Calculations on BiNa3O3 (I-43m) with DD-r²SCANH with spin-orbit coupling yield a calculated electronic band gap of 5.16 eV.
With r²SCAN+U+rVV10, we obtain for FeAg3Cl6 (R3) a calculated electronic band gap of 1.23 eV.
Calculations on Sr2N2H4 (Imm2) with DD-RSH-CAM with spin-orbit coupling yield a calculated electronic band gap of 4.83 eV.
With DFT-HSE06, we obtain for CaBaP6 (P1) a calculated electronic band gap of 0.78 eV.
With DFT-r2SCAN, we obtain for SbBO4 (I41/amd) a calculated electronic band gap of 2.40 eV.
With DFT-PBE, we obtain for HfSe2O6 (P21/c) a calculated electronic band gap of 4.43 eV.
Calculations on MnTaB2 (Pmc21) with DFT-r2SCAN yield a calculated electronic band gap of 0.00 eV.
Calculations on perovskite CuRbF3 (I4/mcm) with r²SCAN+rVV10 yield a calculated electronic band gap of 1.44 eV.
Calculations on CsTlSnSe3 (P-1) with r²SCAN+rVV10 yield a calculated electronic band gap of 1.91 eV.
Calculations on AlCO3F (P-62c) with an optimally tuned hybrid yield a calculated electronic band gap of 11.05 eV.
With DFT-PBE, we obtain for MnNaK2P2 (Ibam) a calculated electronic band gap of 0.00 eV.
With DFT-HSE06, we obtain for Pb(OH)2 (Pna21) a calculated electronic band gap of 4.74 eV.